DFT results

crystal & space group & method & onset of direct absorption at 1 per μm [eV] & computed onset above band gap [eV] & onset of direct absorption at 10 per μm [eV] & direct absorption at 589 nm [per μm] & efficiency of an ideal solar cell 0.5 μm thick by direct absorption [%] \\
\hline
RbTlCl2F2 & No. 63 & r2SCAN+rVV10 shifted to the HSE06 gap & 3.88 & 0.38 & 4.74 & 0.00 & 0.2 \\